r²SCAN with a full core hole gives an O atom (neighbours Ga at 1.88 Å (which has 4 O), Zn at 2.04 Å (4 O), In at 2.11 Å (5 O), Zn at 2.37 Å (4 O); 2.05 Å from the defect) at an O vacancy (charge +2; the missing O was bonded to 2 In and 2 Zn; nearest metals Zn at 2.1 Å, In at 2.3 Å, In at 2.4 Å, Zn at 2.6 Å and Ga at 3.2 Å) in InGaZnO4 in the amorphous state (broadened by 1 eV, energy scale aligned to the experimental peak of ZnO) (remark: not checked against measurements; a learned potential made the glass) an O K-edge absorption cross section at the 1st of 2 peaks of 1.12 Mb and an O K-edge absorption cross section at the 2nd of 2 peaks of 0.74 Mb.
r²SCAN with half a core hole gives an O atom (neighbours In at 2.08 Å (which has 5 O), In at 2.10 Å (5 O), In at 2.21 Å (6 O), In at 2.29 Å (5 O)) in amorphous In-Zn-O with In:Zn = 1:1 (defect-free, melt-quenched sample 3, broadened by 1 eV, energy scale aligned to the experimental peak of ZnO) (remark: not checked against measurements; a learned potential made the glass) an O K-edge absorption cross section at the 1st of 2 peaks of 1.21 Mb and an O K-edge absorption cross section at the 2nd of 2 peaks of 0.84 Mb.
r²SCAN with half a core hole gives an O atom (neighbours Ga at 1.89 Å (which has 5 O), Ga at 1.92 Å (4 O), In at 2.26 Å (6 O), In at 2.26 Å (5 O)) in amorphous In-Ga-O with In:Ga = 1:1 (defect-free, melt-quenched sample 4, broadened by 1 eV, energy scale aligned to the experimental peak of ZnO) (remark: not checked against measurements; a learned potential made the glass) an O K-edge absorption cross section at the 1st of 4 peaks of 0.74 Mb, an O K-edge absorption cross section at the 2nd of 4 peaks of 0.96 Mb, an O K-edge absorption cross section at the 3rd of 4 peaks of 1.15 Mb and a σ_peak (O K-edge, peak 4 of 4) of 0.93 Mb.
LAK with a full core hole on r²SCAN geometries gives an O atom (of a hydroxyl; neighbours Zn at 1.94 Å (which has 4 O), Zn at 2.22 Å (5 O), In at 2.26 Å (6 O); H at 0.991 Å; 0.99 Å from the defect) at interstitial H (charge +1; as a hydroxyl; nearest metals Zn at 2.2 Å, Zn at 2.3 Å, Zn at 2.4 Å, In at 2.8 Å and In at 2.9 Å) in amorphous In-Ga-Zn oxide (In:Ga:Zn = 5:1:6) (1 eV broadening, energy scale calibrated to ZnO's measured peak) (remark: not checked against measurements; a learned potential made the glass) an O K-edge absorption cross section at the 1st of 2 peaks of 1.42 Mb and an O K-edge absorption cross section at the 2nd of 2 peaks of 0.43 Mb.
r²SCAN with a full core hole predicts that an O atom (neighbours In at 2.13 Å (which has 6 O), In at 2.16 Å (6 O), In at 2.16 Å (6 O), In at 2.18 Å (6 O)) in amorphous In-Ga-O with In:Ga = 3:1 (defect-free, melt-quenched sample 1, broadened by 1 eV, energy scale aligned to the experimental peak of ZnO) (remark: not checked against measurements; a learned potential made the glass) has an O K-edge absorption cross section at the 1st of 2 peaks of 1.28 Mb and an O K-edge absorption cross section at the 2nd of 2 peaks of 0.97 Mb.
r²SCAN with half a core hole predicts that an O atom (of a hydroxyl; neighbours Ga at 1.92 Å (which has 4 O), Zn at 2.04 Å (4 O), In at 2.47 Å (6 O); H at 1.002 Å; 1.0 Å from the defect) at interstitial H (charge +1; as a hydroxyl; nearest metals Zn at 2.2 Å, Ga at 2.4 Å, In at 2.5 Å, In at 2.8 Å and In at 2.9 Å) in amorphous In-Ga-Zn oxide (In:Ga:Zn = 5:1:3) (1 eV broadening, energy scale calibrated to ZnO's measured peak) (remark: not checked against measurements; a learned potential made the glass) has an O K-edge peak absorption cross section (single peak) of 1.60 Mb.
LAK with a full core hole on r²SCAN geometries gives an O atom (neighbours Ga at 1.87 Å (which has 5 O), In at 2.09 Å (6 O), In at 2.19 Å (5 O)) in amorphous In-Ga-Zn oxide (In:Ga:Zn = 10:1:1) (defect-free, quenched sample 3, 1 eV broadening, energy scale calibrated to ZnO's measured peak) (remark: not checked against measurements; a learned potential made the glass) an O K-edge absorption cross section at the 1st of 2 peaks of 0.90 Mb and an O K-edge absorption cross section at the 2nd of 2 peaks of 0.64 Mb.
r²SCAN with half a core hole predicts that an O atom (neighbours Ga at 1.81 Å (which has 4 O), Zn at 1.99 Å (5 O), Zn at 2.03 Å (4 O)) in In-Ga-Zn oxide (amorphous, 1:3:2 metal atomic ratio) (defect-free, quenched sample 1, rearranged to a lower-energy structure, broadened by 1 eV, energy axis aligned to the experimental ZnO peak) (remark: not checked against measurements; a learned potential made the glass) has an O K-edge absorption cross section at the 1st of 2 peaks of 1.07 Mb and an O K-edge absorption cross section at the 2nd of 2 peaks of 0.88 Mb.
LAK with a full core hole on r²SCAN geometries predicts that an O atom (neighbours Ga at 1.85 Å (which has 4 O), In at 2.15 Å (6 O), In at 2.20 Å (5 O), In at 2.54 Å (6 O)) in amorphous In-Ga-Zn oxide (In:Ga:Zn = 4:1:1) (defect-free, quenched sample 1, 1 eV broadening, energy scale calibrated to ZnO's measured peak) (remark: not checked against measurements; a learned potential made the glass) has an O K-edge absorption cross section at the 1st of 2 peaks of 0.83 Mb and an O K-edge absorption cross section at the 2nd of 2 peaks of 0.94 Mb.
r²SCAN with half a core hole predicts that an O atom (neighbours In at 2.10 Å (which has 5 O), In at 2.17 Å (5 O), In at 2.27 Å (5 O), In at 2.39 Å (6 O); 2.72 Å from the defect) at an O vacancy (charge 0; the missing O was bonded to 4 In; nearest metals In at 2.0 Å, In at 2.0 Å, In at 2.4 Å, In at 2.7 Å and In at 4.0 Å) in In2O3 in the amorphous state (broadened by 1 eV, energy scale aligned to the experimental peak of ZnO) (remark: not checked against measurements; a learned potential made the glass; it may ionize in a larger cell) has an O K-edge absorption cross section at the 1st of 3 peaks of 1.26 Mb, an O K-edge absorption cross section at the 2nd of 3 peaks of 0.86 Mb and an O K-edge absorption cross section at the 3rd of 3 peaks of 0.41 Mb.
LAK with a full core hole on r²SCAN geometries gives an O atom (neighbours Zn at 1.99 Å (which has 4 O), In at 2.14 Å (6 O), In at 2.23 Å (6 O), In at 2.35 Å (6 O)) in In-Ga-Zn oxide (amorphous, 3:1:1 metal atomic ratio) (defect-free, melt-quenched sample 2, broadened by 1 eV, energy scale aligned to the experimental peak of ZnO) (remark: not checked against measurements; a learned potential made the glass) an O K-edge absorption cross section at the 1st of 3 peaks of 1.03 Mb, an O K-edge absorption cross section at the 2nd of 3 peaks of 0.91 Mb and an O K-edge absorption cross section at the 3rd of 3 peaks of 0.58 Mb.
r²SCAN with half a core hole gives an O atom (of a hydroxyl; neighbours Ga at 1.89 Å (which has 4 O), Ga at 1.99 Å (5 O); H at 0.985 Å; 0.98 Å from the defect) at interstitial H (charge +1; as a hydroxyl; nearest metals Ga at 2.4 Å, Ga at 2.5 Å, Ga at 2.8 Å, Ga at 3.3 Å and Ga at 3.3 Å) in Ga2O3 in the amorphous state (broadened by 1 eV, energy scale aligned to the experimental peak of ZnO) (remark: not checked against measurements; a learned potential made the glass; includes a lasting rearrangement of the glass) an O K-edge peak absorption cross section (single peak) of 1.65 Mb.
LAK with a full core hole on r²SCAN geometries predicts that an O atom (neighbours Ga at 1.83 Å (which has 4 O), Ga at 1.96 Å (5 O), Zn at 2.00 Å (4 O)) in amorphous In-Ga-Zn oxide (In:Ga:Zn = 1:1:2) (defect-free, quenched sample 1, 1 eV broadening, energy scale calibrated to ZnO's measured peak) (remark: not checked against measurements; a learned potential made the glass) has an O K-edge absorption cross section at the 1st of 3 peaks of 1.17 Mb, an O K-edge absorption cross section at the 2nd of 3 peaks of 0.66 Mb and an O K-edge absorption cross section at the 3rd of 3 peaks of 0.53 Mb.
r²SCAN with half a core hole predicts that an O atom (neighbours Zn at 1.91 Å (which has 4 O), Zn at 2.04 Å (5 O), In at 2.12 Å (6 O)) in In-Ga-Zn oxide (amorphous, 4:2:3 metal atomic ratio) (defect-free, quenched sample 4, rearranged to a lower-energy structure, broadened by 1 eV, energy axis aligned to the experimental ZnO peak) (remark: not checked against measurements; a learned potential made the glass) has an O K-edge absorption cross section at the 1st of 4 peaks of 0.96 Mb, an O K-edge absorption cross section at the 2nd of 4 peaks of 0.90 Mb, an O K-edge absorption cross section at the 3rd of 4 peaks of 0.60 Mb and a σ_peak (O K-edge, peak 4 of 4) of 0.50 Mb.
r²SCAN with a full core hole gives an O atom (of a hydroxyl; neighbours Ga at 1.87 Å (which has 4 O), In at 2.13 Å (5 O); H at 1.001 Å; 1.0 Å from the defect) at interstitial H (charge +1; as a hydroxyl; nearest metals In at 2.5 Å, Ga at 2.5 Å, In at 2.6 Å, Ga at 3.0 Å and Ga at 3.0 Å) in In-Ga-Zn oxide (amorphous, 1:2:1 metal atomic ratio) (broadened by 1 eV, energy scale aligned to the experimental peak of ZnO) (remark: not checked against measurements; a learned potential made the glass; includes a lasting rearrangement of the glass) an O K-edge absorption cross section at the 1st of 2 peaks of 0.79 Mb and an O K-edge absorption cross section at the 2nd of 2 peaks of 1.27 Mb.
r²SCAN with a full core hole gives an O atom (of a hydroxyl; neighbours Zn at 1.96 Å (which has 4 O), Zn at 2.01 Å (4 O), In at 2.36 Å (5 O); H at 0.980 Å; 0.98 Å from the defect) at interstitial H (charge +1; as a hydroxyl; nearest metals Zn at 2.3 Å, Zn at 2.4 Å, Zn at 2.5 Å, Zn at 2.6 Å and In at 2.7 Å) in amorphous In-Ga-Zn oxide (In:Ga:Zn = 1:1:4) (1 eV broadening, energy scale calibrated to ZnO's measured peak) (remark: not checked against measurements; a learned potential made the glass) an O K-edge absorption cross section at the 1st of 2 peaks of 1.36 Mb and an O K-edge absorption cross section at the 2nd of 2 peaks of 0.44 Mb.
r²SCAN with half a core hole gives an O atom (neighbours Ga at 1.82 Å (which has 4 O), In at 2.11 Å (5 O), In at 2.23 Å (6 O)) in In-Ga-Zn oxide (amorphous, 2:1:1 metal atomic ratio) (defect-free, melt-quenched sample 1, broadened by 1 eV, energy scale aligned to the experimental peak of ZnO) (remark: not checked against measurements; a learned potential made the glass) an O K-edge absorption cross section at the 1st of 2 peaks of 1.02 Mb and an O K-edge absorption cross section at the 2nd of 2 peaks of 1.09 Mb.